Computed values

- CaO6PPd (P312): DFT-r2SCAN bulk modulus B0 131 GPa
- Cu4La2P3 (I-4m2), on the lattice of La2Pd4P3: MACE-MPA-0 (machine-learned potential) elastic stiffness c44 4.71 GPa, Poisson's ratio (Voigt–Reuss–Hill average) 0.368
- Cu2S3SeSnZn (Cc), +3% biaxial strain in the (001) plane: PET-MAD-S 1.6 (machine-learned potential) E_strain 11.84 meV/atom, ⟨σ∥⟩ (tension positive) 3.053 GPa
- LuOPZn (R-3m): DFT-PBEsol lowest zone-centre optic mode frequency (negative when imaginary) 80.33 1/cm
- FePd8Cu2 (C2/m), +1% biaxial strain in the (001) plane: DFT-PBEsol a 13.76 Å, length of lattice vector b 3.885 Å, lattice parameter c 5.987 Å, calculated density 11.17 g/cm³, nearest-neighbor distance averaged over all atoms 2.642 Å, smallest first-neighbour distance of iron 2.656 Å
- Cs2Se4U (I4/mmm): DFT-HSE06 E_form -1.34 eV/atom
- Ba3Bi2 (R-3c): DFT-PBEsol volume 52.0 Å³ per atom
- GaPtV (Cmcm): DFT-PBEsol maximum distance from Pt to its first-shell neighbors 2.837 Å
- Cr4Zn2CP (P-3m1): DFT-PBEsol E_form 0.00 eV/atom
- Mo2PtRh (Cmmm): SCAN+rVV10 volume 14.5 Å³ per atom
- Bi2Fe (I4/mcm), spins up-down-up-down: DFT-PBEsol average DOS within approximately ±0.4 eV of the Fermi level 1.157 states/eV per atom, maximum site-projected spin moment 2.307 μ_B
- Ni4PdPt3 (Pmm2): EAM (force field) bulk modulus B0 207 GPa
- Y2CoIr2Ni (C2/m): MACE-MPA-0 (machine-learned potential) volume 16.9 Å³ per atom
- SrIn (P63/mmc): DFT-r2SCAN E_form -0.40 eV/atom
- Au7HfPt (Imm2): DFT-PBEsol average DOS within approximately ±0.2 eV of the Fermi level 0.492 states/eV per atom, Hill shear modulus 24.65 GPa, E_VRH 70.66 GPa, Poisson's ratio (Voigt–Reuss–Hill average) 0.433, longitudinal sound velocity vl (polycrystalline) 3.326 km s⁻¹, aggregate shear-wave velocity VS 1.142 km s⁻¹
- C14H24Ge2 (C2/m): HSE06+D3 (remark: doubtful: two programs disagree under rVV10) effective mass of electrons 2.36 m_0
- Ac2SiBr2 (P-3m1): rev-vdW-DF2 bulk modulus B0 25 GPa
- YAu3B2 (P6/mmm): SevenNet-0 (machine-learned potential) (remark: without LO-TO splitting) top zone-centre optical mode 443 1/cm
- ordered Cd0.25Hg0.75S (R3m), -1.2% uniaxial strain along [11-20]: DFT-PBEsol volume 25.3 Å³ per atom
- Pt5Zn3 (Pbam): DFT-HSE06 calculated electronic band gap 0.00 eV
- Cr2N4NbW (P3m1), +0.8% biaxial strain in the (0001) plane: DFT-r2SCAN average DOS within approximately ±0.2 eV of the Fermi level 0.377 states/eV per atom, ⟨σ∥⟩ (tension positive) 4.044 GPa
- La3MgO (Pm-3m), +2% uniaxial strain along [001]: WC average DOS within approximately ±0.2 eV of the Fermi level 0.793 states/eV per atom
- AlAu2Li (Fm-3m): DFT (LDA) volume 14.5 Å³ per atom
- AuGaSe2 (R-3m): DFT-PBEsol E_form -0.23 eV/atom
- BGa2InP4 (R3m): optB88-vdW volume 19.8 Å³ per atom
- Al6TaV (Cmmm), -1% biaxial strain in the (010) plane: DFT-r2SCAN maximum distance from V to its first-shell neighbors 2.805 Å, out-of-plane strain normal to (010) 0.289 %
- CoCuTi4 (P4/mmm): DFT-r2SCAN E_form -0.20 eV/atom
- Bi2PbSe2Te2 (P2/m), +3% uniaxial strain along [100]: revTPSS calculated electronic band gap 0.42 eV
- Bi2Zn (P-3m1), +5.4% shear strain between [1-100] and [0001]: DFT-PBEsol (remark: doubtful: the cells may differ in a second way, such as a distortion that only some of them made, so their differences needn't come from the stated change) average DOS within approximately ±0.2 eV of the Fermi level 0.450 states/eV per atom
- Hf2S2Se4V (Cm): DFT (LDA) net magnetic moment μ 0.13 μB/atom
- Pd5TeY (P4/mmm): MACE-MPA-0 (machine-learned potential) volume 18.7 Å³ per atom
- Si7C5Ge2 (R3m): r2SCAN+rVV10 E_form 0.06 eV/atom